DFT results

Al1 Bi1 Na4 O6 (C2) | DD-r²SCANH with spin-orbit coupling | bandgap difference (lowest direct − fundamental, DD-r2SCANH) 0.04 eV
orthorhombic MnGeN2 | DFT-PBEsol | V/N 11.5 Å³ per atom
Cr1 O1 (R-3m) | r²SCAN+U | ΔEf -1.85 eV/atom
Cd1 Gd1 Pt4 (F-43m) | DFT-r2SCAN | V/N 18.2 Å³ per atom
Al1 Ge1 O4 Tl1 (P31c) | DFT-HSE06 | V/N 16.1 Å³ per atom
ZnZr2N2Cl4 (R-3m) | r²SCAN+rVV10 | V/N 18.6 Å³ per atom
Cu1 Gd1 I5 K1 (C2/c) | r²SCAN+rVV10 | D_calc 4.67 g/cm3 | energy relative to the most stable decomposition products 56 meV/atom | atomization energy per atom 3.30 eV/atom
Al1 F3 He1 (P-62m) | r²SCAN+rVV10 | ΔEf -3.08 eV/atom